DFT results

formula  case  theory  remark  thermochemical threshold at 0 K [eV]
the gas-phase dissociative ionization e⁻ + CuCl(CNMe) → Cu(CNMe)⁺ + Cl + 2 e⁻  CNMe: methyl isocyanide  PBE0-D3(BJ)//ωB97X-D3(BJ)  not checked against measurements  10.70
dissociative electron ionisation of an isolated C2H5Cl molecule into CH3CHCl⁺, atomic hydrogen and 2 outgoing electrons  parent molecule: chloroethane  ωB97M-V//ωB97X-D3(BJ)  -  11.85
dipolar dissociation (DD) channel e⁻ + MoCl2 → Cl⁻ + [MoCl]⁺ + e⁻ (gas phase)  -  r2SCAN-D4//ωB97X-D3(BJ)  not checked against measurements  8.70
I atom loss on electron ionization of gaseous PbI3 leaving a rearranged PbI2⁺ cation and 2 free electrons  -  ωB97M-V//ωB97X-D3(BJ)  not checked against measurements  9.13
GeH2(NH2)⁻ + H dissociation channel of electron attachment to an isolated GeH3(NH2) molecule  -  ωB97M-V//ωB97X-D3(BJ)  not checked against measurements  2.00
gas-phase dissociative electron attachment e⁻ + SnEt3Cl → SnEt2Cl + C2H5⁻  -  B2GP-PLYP-D3(BJ)//ωB97X-D3(BJ)  not checked against measurements  3.05
gas-phase ion-pair formation e⁻ + InCl2(NMe2) → InCl(NMe2)⁺ (as loosely held pieces) + Cl⁻ + e⁻  -  B2GP-PLYP-D3(BJ)//ωB97X-D3(BJ)  not checked against measurements  5.41
the gas-phase ion-pair formation e⁻ + SnF4(OH2) → SnF3(OH2)⁺ + F⁻ + e⁻  -  ωB97M-V//ωB97X-D3(BJ)  not checked against measurements  9.63
the gas-phase dissociative ionization e⁻ + Ir(allyl)(CO)3 → Ir(CO)3 + allyl⁺ + 2 e⁻  -  PBE0-D3(BJ)//ωB97X-D3(BJ)  not checked against measurements  10.98
EI fragmentation HfCl(NH2)3 + e⁻ → [NH2]⁺ + HfCl(NH2)2 + 2e⁻ (gas phase)  -  CCSD(T)//ωB97X-D3(BJ)  not checked against measurements  15.72
dipolar dissociation (DD) channel e⁻ + MoO2HCl → H⁻ + [MoO2Cl]⁺ + e⁻ (gas phase)  -  B2GP-PLYP-D3(BJ)//ωB97X-D3(BJ)  not checked against measurements  11.54
the gas-phase dissociative electron attachment e⁻ + MoCp2F2 → MoCpF2 + Cp⁻  -  PBE0-D3(BJ)//ωB97X-D3(BJ)  not checked against measurements; a ground state's spin is unsure  0.66
gas-phase dissociative attachment (e + Mo(OH)3 → OH⁻ + Mo(OH)2)  -  PBE0-D3(BJ)//ωB97X-D3(BJ)  not checked against measurements  2.77
ion-pair production in the gas phase (e + BCl3(AsH3) → AsH3⁺ + BCl3⁻ + e)  -  CCSD(T)//ωB97X-D3(BJ)  not checked against measurements  9.12
GeF3⁻ + Cl dissociation channel of electron attachment to an isolated GeF3Cl molecule  -  B2GP-PLYP-D3(BJ)//ωB97X-D3(BJ)  not checked against measurements  0.23
gas-phase dissociative electron attachment e⁻ + SbCl2(NMe2) → SbCl2⁻ + NMe2  -  ωB97M-V//ωB97X-D3(BJ)  not checked against measurements; a ground state's spin is unsure  0.48